DFT results

At the rev-vdW-DF2 level, the band of the antisymmetric C-H stretch of CH2 bonded to two C (one mode per cell) at the reacting site after the step Ru(chd)(CO)3 → Ru(chd)(CO)2* + CO (chd = 1,3-cyclohexadiene) on hydroxylated α-Al2O3(0001) surface with 15.3 bridging OH groups per nm² (1.4 nm² surface cell) (remark: such values missed their lab check in r2SCAN+rVV10; the product may have lower forms) shows a harmonic normal-mode frequency of 2978 cm⁻¹.
At the r2SCAN level, an In atom (bonded to 5 O; 3.64 Å from the defect) at an O vacancy (charge +2; the missing O was bonded to 2 In and 1 Zn; nearest metals Zn at 2.3 Å, In at 2.3 Å, In at 2.5 Å, Zn at 3.0 Å and Zn at 3.1 Å) in amorphous In-Zn oxide (In:Zn = 5:1) (remark: not checked against measurements; a learned potential made the glass; without the cell's charged background, about 0.2 eV higher per unit of positive charge; with the core hole its sign may differ) shows an In 1s binding energy shift without final-state effects, relative to the In average in the defect-free film of -0.15 eV and an In 1s binding energy shift without final-state effects, relative to the same atom in the absence of the defect of 0.05 eV.
At the PBEsol level, the open step along [11-2] on the (111) surface of NiSi2 (fluorite structure, unreconstructed, terrace ending in a whole Si-Ni-Si layer, one layer high, from the vicinal (375) surface with terraces 9.5 Å wide, lowest-energy edge termination in PBEsol at midway chemical potentials, whose least coordinated atom is Si with 5 neighbours, with 1 more Si atom per period than the crystal and its terraces would have) shows a relaxation-induced lowering of the step energy E_step per repeat unit along the edge of 362 meV, an excess broken bonds over the flat terrace per repeat unit of the step edge (bond length ≤ 2.80 Å) of 4, a period along the step edge of 6.60 Å and a step height of 3.11 Å.
At the r2SCAN with HSE06 band edges level, K at the Sr position in tausonite (SrTiO3) (best-case growth conditions for incorporation, μ_K = -2.27 eV and μ_Sr = -5.83 eV with the elemental standard states as zero) (remark: the perfect host is probably unstable at 0 K; not checked against measurements) shows a defect formation energy ΔHD,q (q = -1, EF = EV) of 1.76 eV and a formation energy ΔEf with the Fermi level at the center of the bandgap of 0.10 eV.